[DFT-PBEsol] triclinic Zr10CrW (space group P-1): DOS near EF (about ±0.4 eV) = 1.357 states/eV per atom, Voigt–Reuss–Hill shear modulus = 36.59 GPa, Young's modulus E in the Hill approximation = 98.20 GPa, Voigt-Reuss-Hill Poisson ratio ν_VRH = 0.342, longitudinal acoustic velocity (polycrystalline average) = 4.442 km s⁻¹, aggregate shear-wave velocity VS = 2.176 km s⁻¹